PBE0-D4//rev-vdW-DF2 predicts that solid Ti(C17H29)(C7H7) (C17H29 has SMILES CC(C)(C)c1cc(C(C)(C)C)[c-](C(C)(C)C)c1, C7H7 has SMILES C1=CC=C[CH-]C=C1) (hypothetical P21/c molecular crystal with 4 formula units in the primitive cell, packing taken from the Zr analog) (remark: the same calculation in rev-vdW-DF2 missed its lab check on differences between like compounds) has a static sublimation energy without vibrational contributions of 98.3 kJ/mol, an enthalpy of sublimation at 298 K, estimated as the static sublimation energy minus 2RT of 93.4 kJ/mol and a D4 contribution to ΔE_sub (static) of 124.2 kJ/mol.
r2SCAN on HSE06 geometries gives the point defect Re_i in diamond cubic Si (space group Fd-3m) (charge 0, spin 1/2, about D2 symmetry, nucleus: Si with 4 Si at 2.35 to 2.36 Å, 4.5 Å from the atom with the most spin, mean of 4 alike, the lower in axial coupling's size of 2 such) (remark: the isotropic part lacks core polarization) an isotropic hyperfine interaction with the ²⁹Si nucleus of -9.30 MHz and an anisotropic ²⁹Si hyperfine constant b (A∥ = a + 2b) of -0.49 MHz.
DD-PBE0 on HSE06 geometries gives the F_O–F_O pair in HfZrO4 (space group Pc) (polar orthorhombic phase, Hf and Zr in alternate (001) planes, charge +1, spin 1/2, on the O site with 1 Hf and 2 Zr at a mean 2.11 Å and the O site with 2 Hf and 1 Zr at a mean 2.11 Å, about C1 symmetry, nucleus: O with 2 Hf at 2.02 to 2.15 Å and 1 Zr at 2.14 Å, 3.52 Å from the atom with the most spin) (remark: this charge is never the stable one) a Fermi contact hyperfine coupling a_iso of ¹⁷O of -17.0 MHz, a ¹⁷O anisotropic hfi parameter (A∥ − a)/2 of -2.41 MHz, a ¹⁷O quadrupole coupling constant of 1.75 MHz and a Voronoi atomic spin population ρ of 0.041 electrons.
rev-vdW-DF2 predicts that MoOCl3 adsorbed on Si-precovered Mo(110) with 10.7 Si atoms per nm² (lateral cell area: 1.12 nm²) (remark: this method missed its lab check on clean surfaces; the surface itself rearranges) has an adsorption energy E_ads (negative = bound) of -2.39 eV.
r2SCAN+rVV10//rev-vdW-DF2 predicts that the bond-breaking step BH3* → BH2* + H* on boron-precovered ruthenium (10-15), 11.8 B nm⁻² (lateral cell area: 1.35 nm²) (remark: not checked against measurements) has a ΔE_rxn (species adsorbed separately) of -0.18 eV.
r2SCAN ΔSCF predicts that a Zn atom (neighbours O at 2.00, 2.02, 2.04 and 2.08 Å; nearest metal Zn at 2.76 Å) in amorphous In-Zn oxide (In:Zn = 1:1) (defect-free, quenched sample 6) (remark: not checked against measurements; a learned potential made the glass) has an EB(Zn 2p) − ⟨EB(Zn 2p, defect-free film)⟩ of 0.42 eV.
RPBE//r2SCAN+rVV10 predicts that the etch step (*Ge)GeBr3 + H2O(g) → *GeH + GeBr3(OH)(g) (H2O breaking the last Ge-Ge back bond) on Ge(111), with one H on each top Ge atom (1.25 nm² cell) (remark: not checked against measurements) has a ΔE_ads prior to reaction (< 0 when bound) of 0.03 eV, an overall reaction energy (isolated reactants to isolated products) of 0.19 eV, a relative energy of the adsorbed product state (separated reactants = 0) of 0.37 eV and an energy required to desorb the volatile reaction product of -0.18 eV.
DFT-PBEsol gives the band of the O-H stretch of weakly hydrogen-bonded OH bonded to Si (one mode per cell) at the reacting site before the step O-Ru(C5H5)(CO)2* + H2O → O-Ru(OH)(CO)2* + CpH (earlier: RuCpEt(CO)2 binds at O-H and loses Et as C2H6) on α-cristobalite SiO2(101) slab bearing 4.9 single silanols (≡Si-OH) per square nanometer of surface (A_cell = 1.6 nm²) (remark: such values missed their lab check in r2SCAN+rVV10) a harmonic vibrational wavenumber ν̃ of 3686 1/cm.
DFT (r2SCAN) predicts that Sc diffusing by the vacancy mechanism in Ni3Si (space group Pm-3m) (Sc substituting for Ni together with an Ni vacancy as the initial state, whose lowest-energy solute-vacancy complex places Sc on an Si site) has a q_Bader(Sc) at the transition state of 1.48 e, a Sc magnetic moment at the saddle point of 0 μ_B, a saddle-point relaxation volume of 9.2 Å³, a shortest Sc-Ni interatomic distance at the saddle point of 2.47 angstrom and a shortest Sc-Si interatomic distance at the saddle point of 2.61 angstrom.
hybrid DFT (HSE06) predicts that Si dangling-bond defect of the Si_2O≡Si type near the interface of Al2O3 on Si(001) (0.6 Å into the Si from interface 2, the lower (001) face of Si against Al2O3, total charge 0, reaction: Si-H + HF → Si-F + H2) (remark: one path at one site in one model; not checked against measurements) has an initial-state energy relative to the isolated neutral passivated site and gas-phase HF of 0.19 eV, a final-state energy relative to the isolated neutral passivated site and gas-phase HF of -0.86 eV and a reaction energy ΔEr with non-interacting reactants and non-interacting products of -1.15 eV.
HSE06 on r2SCAN geometries gives a Ga atom (bonded to 5 O; 2.64 Å from the defect) at an O vacancy holding one H (charge +1; as H on metal; the missing O was bonded to 1 In, 2 Ga and 1 Zn; nearest metals Ga at 1.8 Å, In at 2.0 Å, Ga at 2.6 Å, Zn at 3.1 Å and Ga at 3.2 Å) in amorphous oxide with a metal composition of In:Ga:Zn = 3:2:1 (remark: such values missed their lab check; a learned potential made the glass) a ⁷¹Ga NMR quadrupolar coupling parameter C_Q of 24.0 MHz.
ωB97M-V/SMD//B3LYP-D4 gives Ga–O bond cleavage in Ga(OH)2(H2O)-OGa(OH)2(H2O) (a cluster model of Ga2O3) by F⁻ in aqueous solution (plus 3 explicit H2O, etchant conc. 1 M, route beginning with attachment of the incoming group to the metal) (remark: this method missed its lab check; the change with temperature is unreliable; the metal has fewer neighbors than in many solids, so may react far more easily than its film; the metal may hold too few waters; ωB97M-V's barriers on metals are below measured ones; forms with a further bridge, which can be much lower, were left out) a Δ‡G at 80 °C (greatest increase from the reactants or any preceding local minimum) of 34.6 kJ/mol and a log₁₀(k_TST/s⁻¹) per bond (80 °C, [etchant] = 1 M) of 7.8.